ωB97X-D3(BJ) gives the entrance complex for the Ta(CH₃O)₄(HCHO) + OH abstraction channel of the gas-phase O + Ta(CH₃O)₅ reaction (in the S = 1 spin state) a d(C–H) for the bond broken by the reaction of 1.10 Å, a Mayer bond order for the carbon–hydrogen bond that undergoes cleavage in the reaction of 0.97, a distance between the O and H atoms that become bonded in the reaction of 2.80 Å and a Mayer bond order of the new O–H bond made by the reaction of 0.00.

HSE06+D3(BJ)//r2SCAN+rVV10 gives Sn_4/H:Si(100)-(2×1), each dimer atom singly H-capped (adsorption only, no surface reaction) (remark: the same calculation in r2SCAN+rVV10 missed its lab check; rests on an intact structure that is metastable against reacting with the surface) a flat-lying to heaped or upright conversion energy of -0.17 eV.